α-cristobalite SiO2(101) surface with 4.9 single silanol groups per nm², band of the umbrella of CH3 bonded to C (one mode per cell) at the reacting site after the step O-MoCl4* + BEt3 → O-MoEtCl3* + BEt2Cl (earlier: MoCl5 binds at O-H and loses Cl as HCl), simulation cell of 1.6 nm²; GGA-PBEsol (remark: such values missed their lab check in r2SCAN+rVV10; the product may have lower forms); vibrational frequency in the harmonic approximation 1303 1/cm